A 2D sheet of O₂W (space group R3m) (4L) was studied in PBE+D3(BJ), where its avg. NN distance r_NN equals 2.052 angstrom, its distance between the outermost atomic planes equals 17.61 angstrom and its average interlayer spacing equals 5.040 angstrom.

The (100) face of D022 Al₃Ti (5.7 Å thick layer) was studied in DFT-PBE, where its DOS within ~0.2 eV of E_F equals 0.872 states/eV per atom.